DFT results

Mn$_3$GeO$_4$ in Cm was studied in rev-vdW-DF2, where its lattice constant a equals 4.307 Å, its b equals 4.117 Å, its unit-cell edge length c equals 10.60 Å, its volumetric mass density equals 5.401 g/cm^3, its average distance from each atom to its closest neighbor equals 2.021 Å and its lattice angle β of the conventional cell equals 99.60 degrees.
Sc$_2$InN$_3$ in P4/mmm was studied in GGA-PBEsol, where its lattice constant a equals 3.197 Å, its unit-cell edge length c equals 13.68 Å, its volumetric mass density equals 5.861 g/cm^3, its average distance from each atom to its closest neighbor equals 2.234 Å, its shortest bond length from N to its first coordination sphere equals 2.185 Å and its longest N–X distance (X = first-shell neighbor) equals 2.339 Å.
PtPd$_4$ in R$\bar{3}$m (+2% uniaxial strain along [0001]) was studied in GGA-PBEsol, where its lattice constant a equals 2.726 Å, its unit-cell edge length c equals 34.36 Å, its volumetric mass density equals 13.98 g/cm^3, its average distance from each atom to its closest neighbor equals 2.726 Å, its shortest bond length from Pd to its first coordination sphere equals 2.726 Å and its longest Pd–X distance (X = first-shell neighbor) equals 2.792 Å.
Experiment gives Ni (Fm-3m) a = 3.52 Å (fcc, 298 K) and a density of 8.902 g/cm³ (99.95% pure). nickel in Fm$\bar{3}$m was studied in GGA-PBEsol, where its lattice constant a equals 3.461 Å, its volumetric mass density equals 9.401 g/cm^3 and its average distance from each atom to its closest neighbor equals 2.448 Å.